Calculated properties

We ran r2SCAN meta-GGA on substitutional Mg on the Ti site complexed with H at an interstitial site (Mg_Ti–H_i) in rutile (TiO2) (charge -1, C1 symmetry, local vibrational mode: the highest of 2, mainly a stretch of O-H) (remark: the perfect host has unstable modes in r2SCAN; the neighbours' giving way would lower it by roughly 1%) and found that its 1D anharmonic fundamental frequency along this mode is 3351 cm-1, its anharmonic first-overtone frequency is 6480 cm-1, its ν_anh(0→1) with D replacing H is 2479 cm-1, its anharmonic isotopic frequency ratio ν_H/νD is 1.351 and its percentage change in wavenumber from harmonic to anharmonic is -5.7 %.
We ran r2SCAN meta-GGA on Sn on In's site next to interstitial H in zinc-blende InP [F-43m] (charge 0, C3v symmetry, local vibrational mode: the highest of 4, mainly a stretch of P-H) and found that its 1D anharmonic fundamental frequency along this mode is 2109 cm-1, its anharmonic first-overtone frequency is 4112 cm-1, its ν_anh(0→1) with D replacing H is 1533 cm-1, its anharmonic isotopic frequency ratio ν_H/νD is 1.376 and its percentage change in wavenumber from harmonic to anharmonic is -4.8 %.
When H at an interstitial site complexed with H at an interstitial site (H_i–H_i) in zincblende SiC (3C polytype, charge 0, Cs symmetry, local vibrational mode: the 2nd highest of 5, mainly a stretch of Si-H) is calculated with r2SCAN meta-GGA, the 1D anharmonic fundamental frequency along this mode is 2203 cm-1, the anharmonic first-overtone frequency is 4348 cm-1, the ν_anh(0→1) with D replacing H is 1591 cm-1, the anharmonic isotopic frequency ratio ν_H/νD is 1.385 and the percentage change in wavenumber from harmonic to anharmonic is -2.6 %.